First-principles data

Calculations on Hf5TiC5 (C2/m, monoclinic) with the RPA on formation and cohesion (on r2SCAN's orbitals) (remark: from hcp Ti) yield a ΔE_f^RPA of -0.90 eV per atom.
Calculations on B2 FeCo (Pm-3m) with the RPA on formation and cohesion (on r2SCAN's orbitals) (remark: from ferromagnetic hcp Co) yield a ΔE_f^RPA of -0.12 eV per atom.
Calculations on Zr2PdGa3 (Cm, monoclinic) with the RPA on formation and cohesion (on r2SCAN's orbitals) (remark: from hcp Zr) yield a ΔE_f^RPA of -0.71 eV per atom.
Calculations on Zr2Al4C5 (R-3m, rhombohedral) with the RPA on formation and cohesion (on r2SCAN's orbitals) (remark: from hcp Zr) yield a ΔE_f^RPA of -0.55 eV per atom.
With the RPA on formation and cohesion (on r2SCAN's orbitals), we obtain for IrS4 (P21/m, monoclinic) a ΔE_f^RPA of -0.22 eV per atom and a RPA atomization energy per atom of 3.86 eV per atom.
Calculations on α-sodium trioxovanadate(V) with the RPA on formation and cohesion (on r2SCAN's orbitals) yield a ΔE_f^RPA of -2.37 eV per atom. Measurements on NaVO3 (C2/c) find a formation enthalpy of -1145.8 kJ/mol (298 K).
Calculations on Zr2GeN (P63/mmc, hexagonal) with the RPA on formation and cohesion (on r2SCAN's orbitals) (remark: from hcp Zr) yield a ΔE_f^RPA of -1.24 eV per atom.
With the RPA on formation and cohesion (on r2SCAN's orbitals), we obtain for Li3PdCu3 (P63/m) a ΔE_f^RPA of -0.14 eV per atom and a RPA atomization energy per atom of 2.66 eV per atom.
Calculations on FeCo6 (C2/m, monoclinic) with the RPA on formation and cohesion (on r2SCAN's orbitals) (remark: from ferromagnetic hcp Co) yield a ΔE_f^RPA of -0.01 eV per atom.
With the RPA on formation and cohesion (on r2SCAN's orbitals), we obtain for rhombohedral Bi2Te3 (R-3m) a ΔE_f^RPA of -0.25 eV per atom and a RPA atomization energy per atom of 2.59 eV per atom. Experimentally, Bi2Te3 (R-3m) has a formation enthalpy of -77.4 kJ/mol (298 K) and a cohesive energy of 2.34 eV per atom (heats of formation).
With the RPA on formation and cohesion (on r2SCAN's orbitals), we obtain for CaPb3Te4 (Cmmm) a ΔE_f^RPA of -0.80 eV per atom and a RPA atomization energy per atom of 3.23 eV per atom.
With the RPA on formation and cohesion (on r2SCAN's orbitals), we obtain for Gd2Co2Hg (Cmmm) (remark: from ferromagnetic hcp Co) a ΔE_f^RPA of -0.28 eV per atom.
With the RPA on formation and cohesion (on r2SCAN's orbitals), we obtain for CsKGeS2 (C2/m, monoclinic) a ΔE_f^RPA of -1.01 eV per atom.
With the RPA on formation and cohesion (on r2SCAN's orbitals), we obtain for Ag3BiTe4 (C2/m, monoclinic) a ΔE_f^RPA of -0.05 eV per atom and a RPA atomization energy per atom of 2.50 eV per atom.
With the RPA on formation and cohesion (on r2SCAN's orbitals), we obtain for L10 iron palladium a ΔE_f^RPA of -0.18 eV per atom and a RPA atomization energy per atom of 4.07 eV per atom.
With the RPA on formation and cohesion (on r2SCAN's orbitals), we obtain for La3BiS6 (R-3) a ΔE_f^RPA of -1.84 eV per atom.
Calculations on Co2AlGe2 (P-3m1, trigonal) with the RPA on formation and cohesion (on r2SCAN's orbitals) (remark: from ferromagnetic hcp Co) yield a ΔE_f^RPA of -0.23 eV per atom.
With the RPA on formation and cohesion (on r2SCAN's orbitals), we obtain for AcPt2In (P63/mmc, hexagonal) (remark: from fcc In) a ΔE_f^RPA of -0.87 eV per atom.
Calculations on CaPt3Ga2 (P6/mmm, hexagonal) with the RPA on formation and cohesion (on r2SCAN's orbitals) yield a ΔE_f^RPA of -0.89 eV per atom and a RPA atomization energy per atom of 4.84 eV per atom.
Calculations on Pt5SnSi (P4/mmm) with the RPA on formation and cohesion (on r2SCAN's orbitals) (remark: from white Sn) yield a ΔE_f^RPA of -0.58 eV per atom.
With the RPA on formation and cohesion (on r2SCAN's orbitals), we obtain for TiIrO4 (Cmmm, orthorhombic) (remark: from hcp Ti) a ΔE_f^RPA of -1.93 eV per atom.
With the RPA on formation and cohesion (on r2SCAN's orbitals), we obtain for NaSn3Te4 (Cmmm) (remark: from white Sn) a ΔE_f^RPA of -0.43 eV per atom.
Calculations on Ir2MnGa (Fm-3m) with the RPA on formation and cohesion (on r2SCAN's orbitals) (remark: from α-Mn) yield a ΔE_f^RPA of -0.46 eV per atom.
Calculations on Sc5O7 (C2/m, monoclinic) with the RPA on formation and cohesion (on r2SCAN's orbitals) yield a ΔE_f^RPA of -3.68 eV per atom and a RPA atomization energy per atom of 6.75 eV per atom.
Calculations on Bi4As3Se (Pm, monoclinic) with the RPA on formation and cohesion (on r2SCAN's orbitals) yield a ΔE_f^RPA of -0.03 eV per atom and a RPA atomization energy per atom of 2.65 eV per atom.
With the RPA on formation and cohesion (on r2SCAN's orbitals), we obtain for TaPd5Au2 (I4/mmm) a ΔE_f^RPA of -0.34 eV per atom and a RPA atomization energy per atom of 4.40 eV per atom.
Calculations on BaSnF4 (P4/nmm) with the RPA on formation and cohesion (on r2SCAN's orbitals) (remark: from white Sn) yield a ΔE_f^RPA of -3.26 eV per atom.
With the RPA on formation and cohesion (on r2SCAN's orbitals), we obtain for 1T-germanium ditelluride a ΔE_f^RPA of 0.11 eV per atom and a RPA atomization energy per atom of 2.66 eV per atom.
Calculations on CuCd2AlTe4 (I-42m, tetragonal) with the RPA on formation and cohesion (on r2SCAN's orbitals) yield a ΔE_f^RPA of -0.52 eV per atom and a RPA atomization energy per atom of 2.69 eV per atom.
With the RPA on formation and cohesion (on r2SCAN's orbitals), we obtain for SnAsTe3 (R3m, rhombohedral) (remark: from white Sn and grey As) a ΔE_f^RPA of -0.08 eV per atom.
With the RPA on formation and cohesion (on r2SCAN's orbitals), we obtain for MgNi5As2 (Immm, orthorhombic) (remark: from grey As) a ΔE_f^RPA of -0.25 eV per atom.
Calculations on FeAl2O4 (Fd-3m) with the RPA on formation and cohesion (on r2SCAN's orbitals) yield a ΔE_f^RPA of -2.84 eV per atom and a RPA atomization energy per atom of 5.77 eV per atom. In the lab, FeAl2O4 (Fd-3m) shows a formation enthalpy of -470 kcal/mol, or -2.91 eV/atom (298 K).